compound, symmetry, case, theory, remark, result
amorphous InGaZnO₄ with a surface OH concentration of 6.9 per nm², -, "reaction O-AlEt2* + H2O → O-AlEt(OH)* + C2H6 (co-reactant's ligand exchange; following O-H* + AlEt3 → O-AlEt2* + C2H6; the grafted Al is bonded to one O and one OH of the surface), 1.16 nm² cell", transition-state theory on HSE06-D3(BJ)//r²SCAN+rVV10, r2SCAN+rVV10 missed its lab check on barriers; one patch of a glass that a learned potential made; the reference surface relaxed to a lower form, "log10 of the rate of crossing the barrier in s⁻¹ (from the gas at 1 Torr, per free site, 100 °C) -0.4; log10 of the rate of crossing the barrier in s⁻¹ (from the gas at 1 Torr, per free site, 200 °C) -0.1; log10 of the rate of crossing the barrier in s⁻¹ (from the gas at 1 Torr, per free site, 300 °C) 0.2; log10 of the rate of crossing the barrier in s⁻¹ (from the gas at 1 Torr, per free site, 400 °C) 0.3; log10 of the rate constant of crossing the barrier in s⁻¹ (from the adsorbed state, 100 °C) 2.2; log10 of the rate constant of crossing the barrier in s⁻¹ (from the adsorbed state, 200 °C) 4.3"
amorphous oxide of In and Ga in the atomic ratio 1:1, -, "In atom (bonded to 6 O; 3.46 Å from the defect) at an O vacancy holding one H (charge -1; as H on metal; the missing O was bonded to 3 In; nearest metals In at 1.6 Å, In at 2.1 Å, Ga at 3.1 Å, In at 3.5 Å and In at 3.6 Å)", HSE06 on r²SCAN geometries, "such values missed their lab check, which had only other elements; a learned potential made the glass; it may ionize in a larger cell; metals trap two of the electrons, and in HSE06 such forms are almost never as stable as charge +1", quadrupole coupling C_Q of ¹¹⁵In -371 MHz
gas-phase dissociative ionization e⁻ + SiMe3I → SiMe3 + I⁺ + 2 e⁻, -, -, r²SCAN-D4//ωB97X-D3(BJ), not checked against measurements, thermochemical threshold energy at 0 K 13.80 eV
ordered In₀.₁₂₅Al₀.₈₇₅N, #8, "nickel at the indium position, an ordered alloy", r²SCAN with HSE06 band edges, this method missed its lab check on levels, zero phonon line (hole capture at charge -1) 2.72 eV; relaxation energy (hole capture at charge -1) 0.53 eV; mean phonon energy (hole capture at charge -1) 78 meV; lower bound on the Huang Rhys factor (hole capture at charge -1) 6.8; classical barrier to nonradiative capture (hole capture at charge -1) 2.28 eV; emission width at 300 K (hole capture at charge -1) 0.50 eV
a-In–Ga–Zn–O with cation ratio In:Ga:Zn = 3:1:1, -, "O atom (bonded to 1 In, 1 Ga and 1 Zn; 3.16 Å from the defect) at an O vacancy holding two H (charge +2; as one H on metal and a hydroxyl; the missing O was bonded to 1 In and 3 Zn; nearest metals In at 2.0 Å, Zn at 2.1 Å, Zn at 2.3 Å, Zn at 2.8 Å and Zn at 3.1 Å)", r2SCAN meta-GGA, such values missed their lab check; a learned potential made the glass, quadrupole coupling C_Q of ¹⁷O 4.53 MHz; field-gradient asymmetry η 0.09
the gas-phase dissociation Mo(NtBu)(OH)2 → Mo(NtBu)(OH) + OH, -, -, PBE0-D3(BJ)//ωB97X-D3(BJ), not checked against measurements; a ground state's spin is unsure, bond dissociation energy at 0 K 3.98 eV
"loss of one H atom from adsorbed CH₂OH to the surface, forming CHOH* and H*, on Si-terminated NbSi₂(10-12)", -, -, harmonic transition-state theory on r²SCAN+rVV10//rev-vdW-DF2, the same calculation in rev-vdW-DF2 missed its lab check on barriers; the surface itself rearranges, "log10 of the backward rate constant in s⁻¹ (300 °C, per site at unit coverages) 7.0"
"Si2H6 adsorbed on fluorinated wurtzite ZnO(10-10), with 11.9 F per nm²", -, "coverage 0.75 per nm², reacted: split into SiH3 (on F) and SiH3 (on O), 1 Si-Si bond opened", rev-vdW-DF2//r²SCAN+rVV10, "not checked against measurements; electrons probably enter the slab's conduction band, so it's sensitive to the cell and method; the surface is metastable, as it has a lower form; other products may be lower", reactive adsorption energy from the gas (negative if exothermic) -1.50 eV